When Y3MgSc3Se8 [R-3m] is calculated with r2SCAN meta-GGA, the volume-normalised absorption cross-section of a small spherical particle in water over 400–700 nm is 8.0 μm²/μm³ and the volume-normalised absorption cross-section of a small spherical particle in water over 700–1350 nm is 28 μm²/μm³.
We ran r2SCAN+rVV10 on Cs4BeBi2 [R-3m] and found that its calculated band gap is 1.0 eV.
When YMg2Sn2 [Cmcm] is calculated with r2SCAN meta-GGA, the unscreened Drude plasma energy is 4.38 eV, the smallest principal Drude plasma energy ħω_p is 3.48 eV, the ħω of the lowest plasmon is 13.33 eV, the Q_LSP (−ε′/ε″) at 633 nm is 0.13, the percentage of solar radiation absorbed by an opaque slab is 35 % and the visible light transmittance of a 10 nm film is 18 %.
We ran r2SCAN meta-GGA on KPt5Ge2 [Immm] and found that its 4p-projected electron count per Ge site in the occupied bands is 2.7 and its normalized first moment of the occupied Ge 4p projected density of states about E_F is -4.78 eV.
When C5H12N8O8 [I-4] is calculated with r2SCAN+rVV10, the valence-band separation E_v1 − E_v2 is 0.00 eV.
When YGe2TaO8 [I-4m2] is calculated with r2SCAN meta-GGA, the formation energy relative to the convex hull is 100 meV atom⁻¹, the cohesive energy E_c is 6.14 eV per atom, the ρ_calc is 6.34 g/cm^3 and the heat of formation with spin-orbit effects included is -2.588 eV per atom.
We ran HSE06 hybrid DFT on LuCoH3 [Cmcm] and found that its calculated band gap is 0.5 eV.
We ran r2SCAN meta-GGA on Au5Zn4Ge [P4/mmm] and found that its cell volume per atom is 16 A^3/atom.
We ran r2SCAN meta-GGA on Ba8AgAu4 [C2/m] and found that its cell volume per atom is 42 A^3/atom.
When TbPtGe2 [Immm] is calculated with r2SCAN meta-GGA, the mean atoms-in-molecules (AIM) charge on Tb is 1.64 e, the mean atoms-in-molecules (AIM) charge on Pt is -1.35 e and the mean atoms-in-molecules (AIM) charge on Ge is -0.15 e.
When Sc4Ag2ZnIn [R-3m] is calculated with r2SCAN meta-GGA, the interband imaginary permittivity ε″ at 3 eV is 8.0 and the interband imaginary permittivity ε″ at 5 eV is 6.8.
When Ba5IrIn [C2/c] is calculated with r2SCAN meta-GGA, the Ba–Ir nearest-neighbor distance is 2.97 Å and the Ba–In nearest-neighbor distance is 3.60 Å.
We ran HSE06 hybrid DFT on Ca6PN2I3 [C2/m] and found that its calculated E_g^dir is 2.98 eV, its calculated band gap including spin-orbit coupling is 2.93 eV and its calculated lowest direct bandgap including spin-orbit interaction is 2.97 eV.
When La2Au6Si3 [P-62m] is calculated with r2SCAN meta-GGA (remark: metallic, and in good metals electrons carry most of the heat), the electronic thermal conductivity at 300 K from the Wiedemann–Franz law (PBEsol+SOC) is 12 W m-1 K-1, the ratio of bulk modulus to shear modulus is 3.53, the longitudinal wave velocity is 3.57 km s⁻¹, the transverse acoustic velocity is 1.62 km s⁻¹, the average acoustic velocity is 1.83 km s⁻¹, the T_Debye is 198 K and the amorphous limit of the lattice thermal conductivity is 0.51 W m-1 K-1.
When Y2Co2NiB6 [Cmmm] is calculated with r2SCAN meta-GGA, the E_f is -0.6 eV per atom.
We ran r2SCAN meta-GGA on CoPt [I41/amd] and found that its absorptive part ε_2 of the interband dielectric function averaged from 800 to 2500 nm is 45.